Calculated properties

PdPt7Si4 in I-42m was studied in MACE-MPA-0 (machine-learned potential) (remark: doubtful), where its energy of mixing from Pt2Si and Pd2Si in the I4/mmm structure equals -5.312 meV/atom.